{"compound": "O vacancy that has trapped two H in amorphous In–Ga oxide of composition In:Ga = 1:2", "system": "site mean", "method": "HISS + transition-state theory with r²SCAN prefactors", "remark": "a learned potential made the glass; not checked against measurements; a larger cell would probably lower r2SCAN's barrier at some sites", "log10 of the lowest-barrier reaction rate (per second) from two H on metals to H2 at 100 °C in charge state 0": -14.8, "log10 of the lowest-barrier reaction rate (per second) from two H on metals to H2 at 250 °C in charge state 0": -6.5, "log10 of the lowest-barrier reaction rate (per second) from two H on metals to H2 at 400 °C in charge state 0": -1.9}
{"compound": "amorphous In-Ga-Zn-O (In:Ga:Zn = 1:3:6)", "system": "O atom (bonded to 2 In and 2 Zn; 3.00 Å from the defect) at an O vacancy (charge 0; the missing O was bonded to 4 Zn; nearest metals Zn at 1.6 Å, Zn at 1.7 Å, Zn at 1.8 Å, Zn at 1.9 Å and Zn at 2.7 Å)", "method": "r2SCAN", "remark": "not checked against measurements; a learned potential made the glass; with the core hole its sign may differ", "O 1s binding energy shift in the initial-state approximation, relative to the O mean in the pristine film [eV]": -0.06, "O 1s binding energy shift in the initial-state approximation, relative to the same atom without the defect [eV]": 0.18}